c-Si, substitutional Au atom paired with a vanadium interstitial defect, total magnetization (μB): 2 for q = +2, 1 for q = +1 by DFT-HSE06 (remark: may be a broken-symmetry spin state; such values missed their lab check) => emission bandwidth at 0 K for electron capture by a center of charge +2 0.11 eV